DFT results

LDA on r²SCAN+rVV10 geometries predicts that a free-standing (-111) film of 6 cation layers cut from monoclinic (P21/c) HfO2 (with 2 H2O taken up on each face, doped with 1 Ti for Hf per 44 Å² cell, dopants in the second cation layer) (remark: the same calculation in r2SCAN+rVV10 missed its lab check) has a segregation energy from the film's middle (negative if favorable) of -0.025 eV per Ti.